Calculations on Al4Ga2InP7 (space group Imm2, orthorhombic) with GW (G0W0 from HSE06) yield a theoretical smallest direct gap of 2.229 eV.